Calculations on GaIn₂Sr (P4/nmm, #129) with r2SCAN yield a free-carrier plasma energy without interband screening of 4.48 eV, a smallest eigenvalue of the unscreened plasma frequency tensor of 2.66 eV, an energy of the lowest plasmon mode of 11.35 eV, a −ε1/ε2 at 633 nm of 0.15, a fraction of incident sunlight absorbed by an opaque specimen of 38 % and a VLT (10 nm film) of 15 %.
With r2SCAN, we obtain for Er2FeSi2 (C2/m) a free-carrier plasma energy without interband screening of 1.22 eV, a smallest eigenvalue of the unscreened plasma frequency tensor of 1.03 eV, an energy of the lowest plasmon mode of 16.24 eV, a fraction of incident sunlight absorbed by an opaque specimen of 50 %, a VLT (10 nm film) of 29 % and a width of the hyperbolic region of 0.00 eV.
With r2SCAN+rVV10, we obtain for BaZnSb2 (I4/mmm) a free-carrier plasma energy without interband screening of 3.46 eV, a smallest eigenvalue of the unscreened plasma frequency tensor of 0.72 eV, an energy of the lowest plasmon mode of 11.79 eV, a fraction of incident sunlight absorbed by an opaque specimen of 54 %, a VLT (10 nm film) of 51 % and a width of the hyperbolic region of 1.14 eV.
Calculations on Sn₃AuCa₄ (Pmm2, #25) with r2SCAN yield a free-carrier plasma energy without interband screening of 2.64 eV, a smallest eigenvalue of the unscreened plasma frequency tensor of 1.41 eV, an energy of the lowest plasmon mode of 11.47 eV, a fraction of incident sunlight absorbed by an opaque specimen of 54 %, a VLT (10 nm film) of 32 % and a width of the hyperbolic region of 0.00 eV.
With r2SCAN, we obtain for ZnRuCr (I4mm, #107) a free-carrier plasma energy without interband screening of 2.42 eV, a smallest eigenvalue of the unscreened plasma frequency tensor of 0.82 eV, an energy of the lowest plasmon mode of 14.15 eV, a fraction of incident sunlight absorbed by an opaque specimen of 42 %, a VLT (10 nm film) of 13 % and a width of the hyperbolic region of 0.00 eV.
Calculations on Bi₂IrMg₈ (C2/m, #12) with r2SCAN yield a free-carrier plasma energy without interband screening of 3.43 eV, a smallest eigenvalue of the unscreened plasma frequency tensor of 3.04 eV, an energy of the lowest plasmon mode of 12.32 eV, a fraction of incident sunlight absorbed by an opaque specimen of 44 %, a VLT (10 nm film) of 19 % and a width of the hyperbolic region of 0.00 eV.
Calculations on LaRhPdGa2 (P4/nmm) with r2SCAN yield a free-carrier plasma energy without interband screening of 4.03 eV, a smallest eigenvalue of the unscreened plasma frequency tensor of 3.08 eV, an energy of the lowest plasmon mode of 12.94 eV, a −ε1/ε2 at 633 nm of 0.30, a fraction of incident sunlight absorbed by an opaque specimen of 38 % and a VLT (10 nm film) of 30 %.
Calculations on In₂Pd₈Se (P4/mmm, #123) with r2SCAN yield a free-carrier plasma energy without interband screening of 2.97 eV, a smallest eigenvalue of the unscreened plasma frequency tensor of 2.85 eV, a −ε1/ε2 at 633 nm of 0.48, a fraction of incident sunlight absorbed by an opaque specimen of 35 %, a VLT (10 nm film) of 23 % and a width of the hyperbolic region of 0.00 eV.
With r2SCAN+U, we obtain for Ba3ZnFe2O9 (P-3m1) a free-carrier plasma energy without interband screening of 2.17 eV, a smallest eigenvalue of the unscreened plasma frequency tensor of 2.02 eV, an energy of the lowest plasmon mode of 4.07 eV, a width of the transparent window on the high-energy side of the plasmon of 0.00 eV, a fraction of incident sunlight absorbed by an opaque specimen of 64 % and a VLT (10 nm film) of 61 %.
With r2SCAN, we obtain for Ni₂ZrY (Amm2, #38) a free-carrier plasma energy without interband screening of 4.05 eV, a smallest eigenvalue of the unscreened plasma frequency tensor of 3.59 eV, an energy of the lowest plasmon mode of 13.88 eV, a −ε1/ε2 at 633 nm of 0.06, a fraction of incident sunlight absorbed by an opaque specimen of 41 % and a VLT (10 nm film) of 22 %.
Calculations on Au₃La₂Sb (Pmm2, #25) with r2SCAN yield a free-carrier plasma energy without interband screening of 3.03 eV, a smallest eigenvalue of the unscreened plasma frequency tensor of 2.02 eV, an energy of the lowest plasmon mode of 12.02 eV, a fraction of incident sunlight absorbed by an opaque specimen of 50 %, a VLT (10 nm film) of 30 % and a width of the hyperbolic region of 0.00 eV.
With r2SCAN, we obtain for Al₄Mo₂Yb (I4/mmm, #139) a free-carrier plasma energy without interband screening of 3.08 eV, a smallest eigenvalue of the unscreened plasma frequency tensor of 2.92 eV, an energy of the lowest plasmon mode of 17.54 eV, a fraction of incident sunlight absorbed by an opaque specimen of 47 %, a VLT (10 nm film) of 27 % and a width of the hyperbolic region of 0.00 eV.
Calculations on Ni₃MgLa₂Ge₄ (P4̄m2, #115) with r2SCAN yield a free-carrier plasma energy without interband screening of 4.19 eV, a smallest eigenvalue of the unscreened plasma frequency tensor of 2.78 eV, an energy of the lowest plasmon mode of 14.92 eV, a fraction of incident sunlight absorbed by an opaque specimen of 47 %, a VLT (10 nm film) of 32 % and a width of the hyperbolic region of 0.00 eV.
Calculations on PtRh₂Mg (Imma, #74) with r2SCAN yield a free-carrier plasma energy without interband screening of 6.40 eV, a smallest eigenvalue of the unscreened plasma frequency tensor of 5.53 eV, an energy of the lowest plasmon mode of 21.09 eV, a −ε1/ε2 at 633 nm of 1.1, a fraction of incident sunlight absorbed by an opaque specimen of 23 % and a VLT (10 nm film) of 24 %.
With r2SCAN, we obtain for Zn₄AgNi₃ (R3̄m, #166) a free-carrier plasma energy without interband screening of 6.43 eV, a smallest eigenvalue of the unscreened plasma frequency tensor of 6.32 eV, an energy of the lowest plasmon mode of 12.84 eV, a −ε1/ε2 at 633 nm of 0.63, a fraction of incident sunlight absorbed by an opaque specimen of 35 % and a VLT (10 nm film) of 43 %.
Calculations on InGeTe₃ (P2₁/m, #11) with r2SCAN+rVV10 yield a free-carrier plasma energy without interband screening of 2.29 eV, a smallest eigenvalue of the unscreened plasma frequency tensor of 1.54 eV, an energy of the lowest plasmon mode of 15.58 eV, a fraction of incident sunlight absorbed by an opaque specimen of 55 %, a VLT (10 nm film) of 28 % and a width of the hyperbolic region of 0.00 eV.
With r2SCAN, we obtain for GaNiMgSc (F4̄3m, #216) a free-carrier plasma energy without interband screening of 5.32 eV, an energy of the lowest plasmon mode of 13.66 eV, a −ε1/ε2 at 633 nm of 0.15, a fraction of incident sunlight absorbed by an opaque specimen of 41 %, a VLT (10 nm film) of 42 % and an average interband ε₂ between 800 and 2500 nm of 33.
Calculations on Os₂Zr₄N (Fd3̄m, #227) with r2SCAN yield a free-carrier plasma energy without interband screening of 1.61 eV, an energy of the lowest plasmon mode of 15.42 eV, a fraction of incident sunlight absorbed by an opaque specimen of 42 %, a VLT (10 nm film) of 17 % and an average interband ε₂ between 800 and 2500 nm of 42.
With r2SCAN, we obtain for Zn₄AgY (F4̄3m, #216) a free-carrier plasma energy without interband screening of 5.38 eV, an energy of the lowest plasmon mode of 11.81 eV, a −ε1/ε2 at 633 nm of 0.53, a fraction of incident sunlight absorbed by an opaque specimen of 34 %, a VLT (10 nm film) of 20 % and an average interband ε₂ between 800 and 2500 nm of 33.
With r2SCAN, we obtain for Ga₄Rh₂LaSr (Amm2, #38) a free-carrier plasma energy without interband screening of 3.92 eV, a smallest eigenvalue of the unscreened plasma frequency tensor of 3.42 eV, an energy of the lowest plasmon mode of 13.37 eV, a −ε1/ε2 at 633 nm of 0.24, a fraction of incident sunlight absorbed by an opaque specimen of 41 % and a VLT (10 nm film) of 33 %.
With r2SCAN, we obtain for InTi₂ScC (P4/mmm, #123) a free-carrier plasma energy without interband screening of 2.81 eV, a smallest eigenvalue of the unscreened plasma frequency tensor of 2.36 eV, an energy of the lowest plasmon mode of 14.57 eV, a fraction of incident sunlight absorbed by an opaque specimen of 52 %, a VLT (10 nm film) of 20 % and a width of the hyperbolic region of 0.00 eV.
With r2SCAN, we obtain for In₇HfMg₄ (P3̄m1, #164) a free-carrier plasma energy without interband screening of 5.91 eV, a smallest eigenvalue of the unscreened plasma frequency tensor of 2.91 eV, an energy of the lowest plasmon mode of 11.89 eV, a −ε1/ε2 at 633 nm of 0.92, a fraction of incident sunlight absorbed by an opaque specimen of 19 % and a VLT (10 nm film) of 12 %.
Calculations on GaYLa₂N (P4/mmm, #123) with r2SCAN yield a free-carrier plasma energy without interband screening of 3.16 eV, an energy of the lowest plasmon mode of 11.43 eV, a −ε1/ε2 at 633 nm of 0.13, a fraction of incident sunlight absorbed by an opaque specimen of 47 %, a VLT (10 nm film) of 29 % and a width of the hyperbolic region of 0.00 eV.
Calculations on CrMnIrGe (F-43m) with r2SCAN yield a free-carrier plasma energy without interband screening of 2.51 eV, an energy of the lowest plasmon mode of 19.87 eV, a fraction of incident sunlight absorbed by an opaque specimen of 52 %, a VLT (10 nm film) of 24 % and an average interband ε₂ between 800 and 2500 nm of 17.